First-principles data

Calculations on hexagonal Nb$_{6}$Sn$_{2}$As (P-62m) with PET-MAD-S 1.6 (machine-learned potential) yield a lowest Γ-point phonon frequency excluding acoustic modes (imaginary reported as negative) of 67.96 cm-1. Calculations on ZrTa2Fe3 (P4/mmm) (+1.2% biaxial strain in the (001) plane) with DFT-PBEsol yield a density of states within about 0.2 eV of the Fermi energy of 0.784 states/eV per atom, a spin polarisation near the Fermi level of 62.18 %, a highest spin moment of any atom of 0.884 Bohr magnetons, a magneto-crystalline anisotropy energy per atom (positive values indicate an easy axis) of 0.019 meV per atom, a magnetocrystalline anisotropy energy density (positive for an easy axis) of 0.212 MJ/m³ and an orbital magnetic moment of the most magnetic element of 0.026 Bohr magnetons. Calculations on monoclinic Mg$_{2}$NbN$_{3}$ (C2/c) with DFT-PBEsol yield a calculated smallest valence-to-conduction band gap at the same k-point of 2.005 eV. With SevenNet-0 (machine-learned potential), we obtain for tetragonal tristrontium aluminate (Sr$_{3}$Al$_{2}$O$_{6}$) (I4/mmm) a VRH shear modulus G of 65.42 GPa, an E$_{Hill}$ of 165.5 GPa, a second-order elastic constant C$_{11}$ of 181.6 GPa, a second-order elastic constant C$_{12}$ of 122.0 GPa, a second-order elastic constant C$_{13}$ of 58.00 GPa and a second-order elastic constant C$_{33}$ of 218.9 GPa. With MACE-MPA-0 (machine-learned potential), we obtain for tetragonal Hf$_{4}$MoWPb$_{2}$ (P4/mmm) (remark: doubtful: it relaxed to a cell whose proportions differ from the given one's by over 8%) a compression modulus of 109 GPa. Calculations on monoclinic AuNiS$_{2}$ (P2/c) with optPBE-vdW (remark: doubtful: it includes the strain energy of another functional's geometry) yield a heat of formation of -0.28 eV/atom. Calculations on tetragonal NbCo$_{4}$Ti$_{5}$ (P4/mmm) (pressure: 9 GPa) with DFT (LDA) yield a density of states within about 0.2 eV of the Fermi energy of 1.187 states/eV per atom and a highest spin moment of any atom of 0.000 Bohr magnetons. With AM05, we obtain for tetragonal W$_{3}$Si$_{4}$ (I4/mmm) (remark: doubtful: it includes the strain energy of another functional's geometry) a heat of formation of -0.44 eV/atom. With PET-OMAD-S (machine-learned potential), we obtain for orthorhombic WRu$_{6}$ (Immm) (remark: without LO-TO splitting) a highest Γ-point phonon frequency of 290 cm-1. With PET-MAD-S 1.6 (machine-learned potential), we obtain for orthorhombic SrBrCl (Cmmm) (remark: without LO-TO splitting) a highest Γ-point phonon frequency of 225 cm-1. With DFT-PBEsol, we obtain for CdZn4SSe4 (I-4m2) a lowest Γ-point phonon frequency excluding acoustic modes (imaginary reported as negative) of 38.21 cm-1. With DFT-PBEsol, we obtain for triclinic MoW$_{3}$Rh$_{8}$ (P-1) a compression modulus of 315 GPa.